Calculated properties

Calculations on monoclinic BaGa2I8 (C2/m) with r2SCAN+rVV10 yield an electron mass (at 5° from the normal to the bc plane) of 0.29 m_e, an electron mass (along b) of 0.53 m_e and an electron mass (at 5° from c) of 0.69 m_e.

With DFT (r2SCAN), we obtain for rhombohedral Sr3MgPtO6 (R-3c) an electron mass (in the ab plane) of 8.9 m_e and an electron mass (along c) of 6.7 m_e.

With r2SCAN+rVV10, we obtain for monoclinic Li2Pb3Cl8 (C2/m) an electron mass (along b) of 0.52 m_e, an electron mass (at 2° from c) of 0.68 m_e and an electron mass (at 2° from the normal to the bc plane) of 22 m_e.

With r2SCAN+rVV10, we obtain for triclinic NaCu2NpCl8 (P-1) an electron mass (at 15° from b) of 4.6 m_e, an electron mass (at 16° from the normal to the bc plane) of 9.9 m_e and an electron mass (normal to the ab plane) of 48 m_e.

With r2SCAN+rVV10, we obtain for TlCl2 (I41/a) an electron mass (in the ab plane) of 1.1 m_e and an electron mass (along c) of 2.0 m_e.

With r2SCAN+rVV10, we obtain for triclinic C13H15NO2 (P-1) an electron mass (along a) of 3.1 m_e and an electron mass (at 4° from c) of 39 m_e.

Calculations on triclinic C30H26N4S4 (P-1) with r2SCAN+rVV10 yield an electron mass (at 14° from the normal to the bc plane) of 2.5 m_e, an electron mass (at 15° from [01−1]) of 6.9 m_e and an electron mass (at 20° from b) of 14 m_e.

With r2SCAN+rVV10, we obtain for monoclinic Rb3PuSb2Te6 (C2/m) an electron mass (along b) of 8.1 m_e and an electron mass (along a) of 25 m_e.

With r2SCAN+U+rVV10, we obtain for CsTl2Mn3Cl9 (R-3m) an electron mass (in the ab plane) of 0.68 m_e and an electron mass (along c) of 1.0 m_e.

With r2SCAN+rVV10, we obtain for triclinic C16H11AgN4O3 (P-1) an electron mass (at 4° from [10−1]) of 0.78 m_e and an electron mass (at 30° from a) of 18 m_e.

Calculations on tetragonal silver monoxide with DFT (r2SCAN) yield an electron mass (in the ab plane) of 3.3 m_e and an electron mass (along c) of 0.39 m_e.

With r2SCAN+rVV10, we obtain for triclinic C10H8N2O8Se2V2 (P-1) an electron mass (at 2° from [011]) of 5.6 m_e and an electron mass (at 2° from the normal to the bc plane) of 21 m_e.